First-principles data

DFT-PBEsol gives Ti₁₃Sc₁₀N₂₇ (C2/m, no. 12) a modulus of elasticity in shear of 138 GPa and a modulus of elasticity in tension of 336 GPa.